1. Hf₆Sb₂As (101̄0) surface (space group P6̄2m, no. 189), d_slab = 12.9 Å: HSE06 hybrid DFT theoretical energy gap 0.0 eV
2. ordered Ga₀.₅Al₀.₅Bi (112̄0) surface (space group R3m, no. 160), d_slab = 6.7 Å: HSE06 hybrid DFT (remark: doubtful) theoretical energy gap 0.2 eV
3. Fr5HF4 (space group I4/m), (001) surface, 9.2 Å film: r2SCAN+D4 theoretical energy gap 2.9 eV
4. Rh5Zn, (101) film, about 10 Å thick ({331} on the underlying cubic axes), with Ir for the outermost Rh: HSE06 hybrid DFT theoretical energy gap 0.0 eV
5. BaAs3 (space group P21/c), (010) surface, 11.7 Å film: HSE06 hybrid DFT theoretical energy gap 0.0 eV
6. intermetallic SrNiIn₄ (110) surface (space group Cmcm, no. 63), d_slab = 4.3 Å: DFT (PBEsol) theoretical energy gap 0.0 eV
7. intermetallic Y₄AuCu₂Zn (101̄0) surface (space group R3̄m, no. 166), d_slab = 7.1 Å: DFT (PBEsol) theoretical energy gap 0.0 eV
8. intermetallic Sc₃Au₂CuZn₃ (101̄0) surface (space group P6̄2m, no. 189), d_slab = 6.1 Å: HSE06 hybrid DFT theoretical energy gap 0.0 eV
9. intermetallic Rh₅PtNi₂ (space group Cm, no. 8): r2SCAN meta-GGA theoretical energy gap 0.0 eV
10. ZnO (space group Pnma), (100) surface, 14.2 Å film: DFT (PBEsol) theoretical energy gap 1.0 eV [experiment: bulk ZnO (phase not stated): band gap 3.4 eV (bulk, experimental value)]
11. intermetallic PdIn₂ (space group Fddd, no. 70): r2SCAN+SOC theoretical energy gap 0.0 eV
12. GdCo₂B₂C (100) surface (space group I4/mmm, no. 139), d_slab = 3.5 Å: r2SCAN meta-GGA theoretical energy gap 0.0 eV